First-principles data

| Compound | Method | Remark | Result |
|---|---|---|---|
| one niobium atom on free-standing monolayer 1H-MoSe2 with oxygen in place of one selenium of the upper face | HSE06+rVV10 on r2SCAN+rVV10 geometries | the same calculation in r2SCAN+rVV10 missed its lab check; the highest hop lies on one face, not in the crossing | energy at the top of the pass-through barrier, relative to the atom far from the sheet -1.87 eV; energy of the penetration transition state referenced to the adatom on the pristine sheet 0.40 eV |
| one S atom on free-standing pristine graphene | RPBE-D3(0) on r2SCAN+rVV10 geometries | r2SCAN+rVV10 missed the one such barrier measured; bonds of the sheet break open; partly strain, at r2SCAN+rVV10's lattice constant | ΔE from the free atom to the saddle point for through-sheet diffusion 8.29 eV |
| Zr adatom on a free-standing 1T-TiS2 monolayer containing a single top-layer S vacancy | RPBE on r2SCAN+rVV10 geometries | the same calculation in r2SCAN+rVV10 missed its lab check; the atom pulls one of the sheet's from its place | energy at the top of the pass-through barrier, relative to the atom far from the sheet -4.73 eV; energy of the penetration transition state referenced to the adatom on the pristine sheet 1.43 eV |
| one Sr atom on free-standing monolayer InSe with one Se vacancy in the upper face | r2SCAN+rVV10 | this method missed its lab check | energy at the top of the pass-through barrier, relative to the atom far from the sheet -1.93 eV; energy at the through-sheet saddle point with respect to bulk strontium 0.05 eV; energy of the penetration transition state referenced to the adatom on the pristine sheet -0.47 eV |